First-principles data

At the r2SCAN meta-GGA level, the (100) surface of Hg2SeTe [P-4m2] (11.2 Å film) shows a surface energy of 0.17 J/m².

At the DFT (PBEsol) level, BaNi2P3 [P21/c, no. 14] shows a density of 5.007 g/cm³, a mean distance to the nearest neighbour of 2.334 Å, a lattice constant a of 8.157 Å, a lattice constant b of 5.411 Å, a lattice constant c of 11.08 Å and a β of the conventional cell of 109.3 °.

According to r2SCAN meta-GGA, the (110) surface of NiAl4 [I4/mmm, no. 139] (3.9 Å thick film) has a mean distance to the nearest neighbour of 2.544 Å, a distance between the film's outermost nuclei of 2.117 Å and a shortest distance between two atoms of 2.415 Å.

According to DFT (PBEsol), stannite Ag2CdGeSe4 has an elastic constant C44 of 20.71 GPa, a Poisson's ratio (Hill average) of 0.379, a longitudinal speed of sound in a polycrystal of 3.630 km/s, a transverse speed of sound in a polycrystal of 1.603 km/s and an elastic Debye temperature of 182.6 K.

According to r2SCAN meta-GGA, Cu at the In position in rh-In2O3 (dopant: Cu, 6.25%) has a net spin moment of the cell of 2 μB and a largest spin moment on one atom of 0.995 μB.

At the DFT (PBEsol) level, Cs at the Rb position in cubic perovskite RbUO3 (1 of 7 replaced) shows a net spin moment of the cell of 7 μB and a largest spin moment on one atom of 0.854 μB.

According to HSE06 hybrid DFT, a neutral Ge monovacancy in Cu9Zn2Ge [P4/mmm, no. 123] (48 atoms per supercell) has a density of states within about 0.4 eV of the Fermi level of 0.224 states/eV per atom.

At the HSEsol level, the (010) surface of Ba4TeI4 [C2/m, no. 12] (9.7 Å thick film) shows a density of states within about 0.2 eV of the Fermi level of 0.527 states/eV per atom.

According to TPSS, a neutral Al-on-Ga antisite in RuGa2Al6 [P31m] (27-atom cell, from the pure elements) (remark: doubtful: it includes the strain energy of another functional's geometry) has a formation energy of 0.28 eV.

At the optB88-vdW level, YTi2Pd9 [P4/mmm] shows a density of states within about 0.4 eV of the Fermi level of 0.314 states/eV per atom.

At the r²SCAN+SOC level, the (101) surface of Ca4SnP [P4/mmm] (12.3 Å film) shows a density of states within about 0.2 eV of the Fermi level of 0.485 states/eV per atom.

At the DFT (PBEsol) level, the (100) surface of Ti3CN2 [P4/nmm, no. 129] (9.0 Å thick film) shows a surface energy of 3.34 J/m².

At the PET-OMat-S (machine-learned potential) level, ZnVO3 [Cmcm, no. 63] shows a volume of 14.6 Å³ per atom.

According to MACE-MPA-0 (machine-learned potential), the (100) surface of Pt2NiZn [I4/mmm, no. 139] (9.7 Å thick film) has a surface energy of 1.71 J/m².

According to r²SCAN+D3(BJ), a 2D sheet of SbInSeTe2 [R3m, no. 160] (2-layer stack) has a calculated smallest direct gap of 0.488 eV.

According to HSE06 hybrid DFT, Zr2AgIn [I4/mmm, no. 139] has a density of states within about 0.4 eV of the Fermi level of 0.783 states/eV per atom.

At the DFT (PBEsol) level, Y2S2Se [Immm, no. 71] shows an elastic Debye temperature of 284.4 K.

At the DFT (PBEsol) level, Nb at the Pt position in tetragonal PtS (1 of 16 replaced) (remark: doubtful) shows a substitution energy of 0.85 eV.

At the HSE06 hybrid DFT level, θ-Al2Cu [I4/mcm] (remark: doubtful: it includes the strain energy of another functional's geometry) shows a formation energy of -0.14 eV per atom. Experimentally, it has a formation enthalpy of -40.2 kJ/mol (θ).

At the optB86b-vdW level, the (100) surface of LaPdNiGe2 [P4/nmm, no. 129] (8.4 Å thick film) shows a calculated band gap of 0.00 eV.

At the SOGGA11 level, Sr8Te3Se3 [C2/m, no. 12] (remark: doubtful: it includes the strain energy of another functional's geometry) shows a formation energy of -1.55 eV per atom.

According to r2SCAN meta-GGA, In at the Zn position in MgCdZn2Te4 [Amm2, no. 38] (1 of 8 replaced) has a substitution energy of 1.07 eV.

According to HSE06 hybrid DFT, the (100) surface of Rb4GaI5 [I4, no. 79] (16.9 Å thick film) (remark: doubtful: it includes the strain energy of another functional's geometry) has a surface energy of 0.09 J/m².

According to r²SCAN+D3(BJ), Ca2Pd2Ga [C2/c] has a density of states within about 0.2 eV of the Fermi level of 0.292 states/eV per atom.